When ZrSn [Cmcm] is calculated with HSE06, the DOS within ~0.2 eV of E_F is 0.387 states/eV per atom and the mean Fermi velocity ⟨v_F⟩ is 4.165 10⁵ m/s.